Within r2SCAN with HSE06 band edges, lithium in an interstitial position (Li_i) in xenotime YPO4 (growth conditions most conducive to defect formation) (remark: further charges may be stable) is found to have a defect formation energy with E_F halfway between the VBM and CBM of 0.67 eV. Within r2SCAN+U, a random solid solution of Ti0.5V3.5O7 (P1, triclinic) is found to have a volume per atom of 10.2 Å3/atom. The vacancy-vacancy pair (VO–VO) in cubic Y2O3 was studied in DFT (r2SCAN), where its E(d = 3.93 Å) − E(nearest pair) for q = +4 (lowest found) equals 0.11 eV, its E(d = 4.55 Å) − E(nearest pair) for q = +4 (lowest found) equals 0.66 eV, its E(d = 4.67 Å) − E(nearest pair) for q = +4 (lowest found) equals -0.04 eV and its E(d = 4.87 Å) − E(nearest pair) for q = +4 (lowest found) equals -0.25 eV. An indium atom occupying a cadmium lattice site (InCd) in stannite-type Cu2CdSiTe4 (growth conditions most conducive to defect formation) was studied in r2SCAN+rVV10 with HSE06 band edges, where its charge-state +1 formation energy (E_F at the VB maximum) equals 0.02 eV, its charge-state 0 formation energy (E_F at the VB maximum) equals 1.16 eV and its charge-state -1 formation energy (E_F at the VB maximum) equals 2.38 eV. A boron atom occupying a tin lattice site (BSn) in Ta2FePtSn2 (I-42d, tetragonal) was studied in r2SCAN with HSE06 band edges (remark: further charges may be stable), where its unpaired-electron count n_unp at a net charge of 0 equals 1 and its unpaired-electron count n_unp at a net charge of -1 equals 0.00. A random alloy of CaSn0.5Rh0.5O3 (Pnma) was studied in DFT (r2SCAN), where its average magnitude of the local Rh spin moment (atomic spheres) equals 0.51 μ_B and its average magnitude of the local O spin moment (atomic spheres) equals 0.06 μ_B. Within DFT (r2SCAN), the (110) surface of Pt3Al (I4/mcm) (ending in half a plane of Pt over Pt) is found to have an out-of-plane displacement of outer platinum atoms (positive away from the slab centre) of -0.28 Å. The (10-1) facet of FeMo2S4 (C2/c, monoclinic) (outermost layer 2 S, subsurface S) was studied in DFT (r2SCAN), where its γ_surf equals 0.50 J/m². The (001) facet of Ba5LaO6 (C2/m, monoclinic) (outermost layer half a layer of Ba, subsurface 3 O) was studied in DFT (r2SCAN), where its γ_surf equals 0.53 J/m². Within r2SCAN with HSE06 band edges, a magnesium atom occupying a lithium lattice site (MgLi) in LiTiF5 (C2/c, monoclinic) (growth conditions most conducive to defect formation) (remark: further charges may be stable) is found to have a charge-state +1 formation energy (E_F at the VB maximum) of -4.44 eV and a charge-state 0 formation energy (E_F at the VB maximum) of -0.10 eV. A random solid solution of CaFexMg1−xSi2O6 (x = 0.5) (C2/c, monoclinic) was studied in r2SCAN+U, where its average nearest-neighbor distance d(Fe–O) equals 2.13 Å and its average nearest-neighbor distance d(Mg–O) equals 2.08 Å. Within hybrid DFT (HSE06), the (10-11) facet of GdOF (R-3m, rhombohedral) (outermost layer F, subsurface Gd, from the bulk band edges) is found to have an ionization potential of 8.07 eV. Within hybrid DFT (HSE06), an antimony atom occupying a tin lattice site (SbSn) in Sr2SnS4 (Ama2, orthorhombic) (remark: further charges may be stable) is found to have a transition level (+1/-1) above E_v of 2.27 eV and a transition level (+1/-1) below E_c of 1.33 eV. Within DFT (r2SCAN), a random solid solution of Ti1.167V3.833Te4 (I4/m, tetragonal) (remark: The cell didn't keep the structure that is given, since the atoms of one kind of site moved 0.19 Å together and it was strained by 4%, so its values are those of a distorted form) is found to have an average magnitude of the local V spin moment (atomic spheres) of 1.94 μ_B and an average magnitude of the local Ti spin moment (atomic spheres) of 0.92 μ_B. Within r2SCAN+rVV10, the (10-2) facet of C4H14F2N2O10P2U2 (P-1, triclinic) (outermost layer OF, subsurface 2 H) is found to have an out-of-plane displacement of outer oxygen atoms (positive away from the slab centre) of -0.72 Å and an out-of-plane displacement of outer fluorine atoms (positive away from the slab centre) of 0.35 Å. Within r2SCAN with HSE06 band edges, AgZn2InS4 (I-42m) is found to have a p-type pinning energy E_pin(p) − E_VBM of 0.64 eV and a depth of the n-type pinning level below E_C of 0.35 eV. Within r2SCAN with HSE06 band edges, a lithium atom occupying a strontium lattice site (LiSr) in Sr2YAg5S6 (C2/m, monoclinic) is found to have an acceptor level (0/-1) above E_v of 0.06 eV and an acceptor level (0/-1) below E_c of 2.23 eV. Li on Mg's site in α-Mg2V2O7 (P21/c) (site 4e at 0.31 0.11 0.18) was studied in DD-RSH-CAM, where its donor level (+1/0) above E_v equals 1.71 eV, its donor level (+1/0) below E_c equals 4.96 eV, its acceptor level (0/-1) above E_v equals 2.32 eV and its acceptor level (0/-1) below E_c equals 4.35 eV. pyrochlore Gd2Ru2O7 was studied in DFT (r2SCAN), where its ΔH_f equals -2.40 eV atom⁻¹. The (100) facet of rock-salt LaSe (Fm-3m, cubic) (outermost layer LaSe, subsurface LaSe) was studied in r2SCAN+rVV10, where its half the trace of the surface stress tensor (tensile positive) equals 1.4 N/m. Sn on In's site next to a vacancy of O in bixbyite In2O3 (Ia-3) was studied in hybrid DFT (HSE06) (remark: shallow levels aren't counted), where its maximum stable defect charge q equals 3 e and its lowest stable charge state q_min equals 1 e. The (111) surface of MnGa3 (P42/mnm) (ending in half a plane of Ga over Ga) was studied in DFT (r2SCAN), where its half the trace of the surface stress tensor (tensile positive) equals 0.4 N/m. A fluorine atom occupying a sulfur lattice site (FS) in ZnS (P3m1, trigonal) (site 1a: 0 0 0.34) was studied in DD-RSH-CAM, where its transition level (+1/-1) above E_v equals 3.09 eV and its transition level (+1/-1) below E_c equals 1.01 eV. Within hybrid DFT (HSE06), the vacancy-hydrogen pair (V_Si–H_i) in zinc-blende Si0.5Ge0.5 (alloy with ordered site occupancy) (remark: shallow levels aren't counted) is found to have a maximum stable defect charge q of 1 e and a lowest stable charge state q_min of -3 e. Within r2SCAN+rVV10 with HSE06 band edges, a nitrogen atom occupying a sulfur lattice site (NS) in MoS2 (P6_3/mmc, hexagonal) (growth conditions most conducive to defect formation) (remark: The perfect crystal gains by a distortion that a defect or a carrier set off in another calculation, so it is probably unstable at 0 K, and these numbers are for the undistorted form) is found to have a defect formation energy with E_F halfway between the VBM and CBM of 1.36 eV. Within DFT (r2SCAN), the (10-14) facet of β-MoB2 (R-3m, rhombohedral) (outermost layer MoB2, subsurface MoB2) is found to have a work function of 4.76 eV. The (10-12) facet of ScHfAu2Ga2 (P-6m2, hexagonal) (outermost layer Au, subsurface Au and ScHf and, on the other side, outermost layer Ga, subsurface Ga and ScHf) was studied in DFT (r2SCAN), where its avg. surface energy γ_s equals 1.37 J/m² and its mean tensile surface stress averaged over in-plane directions equals 1.5 N/m. A silicon atom occupying a nitrogen lattice site (SiN) in Sc2(CN2)3 (R-3c, rhombohedral) was studied in r2SCAN with HSE06 band edges (remark: further charges may be stable), where its ZPL energy for hole capture by the -1 charge state equals 2.92 eV, its Franck–Condon relaxation energy on hole trapping by the -1 charge state equals 0.61 eV, its average vibrational quantum for hole capture by a center of charge -1 equals 89 meV, its lower bound on the Huang–Rhys factor S for hole capture in charge state -1 equals 6.8, its classical energy barrier for hole capture by multiphonon emission at charge -1 equals 2.18 eV and its emission peak energy for radiative hole capture in charge state -1 equals 2.31 eV. Within DFT (r2SCAN), the (100) facet of ordered Mg0.25Zn0.75Se (P-43m, cubic) (outermost layer half a layer of Zn, subsurface 2 Se, from the bulk band edges) is found to have an ionization potential of 5.88 eV. Within DFT (r2SCAN), the (001) surface of Zr4CuP (P4/mcc) (ending in half a plane of CuP over 4 Zr) is found to have a work function of 4.11 eV. Within r2SCAN+rVV10 with HSE06 band edges, N on P's site in In3AsP2 (Cc) (site 4a at 0.38 0.42 0.13, in the growth that favours it most) is found to have a defect formation energy with E_F halfway between the VBM and CBM of 1.47 eV. Within r2SCAN with HSE06 band edges, a fluorine self-interstitial (F_i) in SrTaF7 (P2_1/m, monoclinic) (growth conditions most conducive to defect formation) (remark: further charges may be stable) is found to have a defect formation energy with E_F halfway between the VBM and CBM of 0.27 eV.